Computed values

We ran GGA-PBEsol on Al4Pd5Hf (#123) and found that its average volume per atom is 14.7 Å3/atom. We ran GGA-PBEsol on Ga8Ni3CoCa4 (#8) and found that its average volume per atom is 17.5 Å3/atom.